r2SCAN meta-GGA run on Y4SiSe3 (I4/mmm) finished: near-Fermi-level density of states (DOS, window half-width ≈ 0.2 eV) = 0.316 states/eV per atom